Within GGA-PBEsol, TaTi3Si4 (Pmmm) is found to have a bulk elastic modulus of 151 GPa.